r2SCAN meta-GGA run on monoclinic Cu2PdO4 (C2/m), (100) surface finished: E_vac − EF = 6.07 eV
r2SCAN meta-GGA run on ThGe (P63/mmc), (11-20) surface finished: E_vac − EF = 3.35 eV
r2SCAN+rVV10 run on trigonal Fr2Au (P-3m1), (01-12) surface finished: E_vac − EF = 1.90 eV
r2SCAN meta-GGA run on tetragonal TaGaAl2 (I-4m2), (112) surface finished: E_vac − EF = 4.34 eV
r2SCAN meta-GGA run on monoclinic ordered Zr0.75Ti0.25C (C2/m), (101) surface finished: E_vac − EF = 4.15 eV
r2SCAN meta-GGA run on orthorhombic Ba3Pt7Au8 (Cmmm), (111) surface finished: E_vac − EF = 3.93 eV
r2SCAN+rVV10 run on hexagonal Na2Cd (P63/mmc), (20-23) surface finished: E_vac − EF = 2.85 eV
r2SCAN meta-GGA run on tetragonal HfFeCo2 (P4/mmm), (110) surface finished: E_vac − EF = 4.30 eV
r2SCAN meta-GGA run on orthorhombic ErPdGa2 (Cmcm), (010) surface, another cut of the same face finished: E_vac − EF = 3.52 eV
r2SCAN meta-GGA run on cubic CuV4S8 (F-43m), (210) surface finished: E_vac − EF = 5.59 eV
r2SCAN meta-GGA run on orthorhombic UTaC2 (Pnma), (103) surface finished: E_vac − EF = 3.68 eV
r2SCAN meta-GGA run on CrB-type ZrPt, (010) surface finished: E_vac − EF = 3.79 eV
r2SCAN meta-GGA run on VCr2 (I4/mmm), (103) surface finished: E_vac − EF = 4.61 eV
r2SCAN meta-GGA run on cubic ZrTaCo4 (F-43m), (100) surface finished: E_vac − EF = 4.37 eV
r2SCAN meta-GGA run on tetragonal AcNiGa (P4/nmm), (001) surface, non-spin-polarized finished: E_vac − EF = 2.13 eV
r2SCAN meta-GGA run on tetragonal NaThPd6 (P4/mmm), (101) surface finished: E_vac − EF = 3.74 eV
r2SCAN meta-GGA run on orthorhombic CaPrGe3 (Cmcm), (170) surface finished: E_vac − EF = 3.71 eV
r2SCAN meta-GGA run on monoclinic Ti4N5 (C2/m), (001) surface finished: E_vac − EF = 4.46 eV
r2SCAN meta-GGA run on orthorhombic WCoP (Pnma), (210) surface, non-spin-polarized finished: E_vac − EF = 4.62 eV
r2SCAN+D4 run on rhombohedral Lu2Cu2O2(OH)SeS (R-3m), (0001) surface finished: E_vac − EF = 1.60 eV
r2SCAN meta-GGA run on rhombohedral FeNi2Ir2 (R-3m), (01-18) surface finished: E_vac − EF = 5.08 eV
r2SCAN meta-GGA run on Ti2MnCo3 (R-3m), (21-31) surface finished: E_vac − EF = 3.85 eV
r2SCAN meta-GGA run on tetragonal ScNbGe (P4/nmm), (001) surface finished: E_vac − EF = 2.56 eV
r2SCAN meta-GGA run on trigonal Nb5WOs2 (P3121), (10-14) surface finished: E_vac − EF = 4.02 eV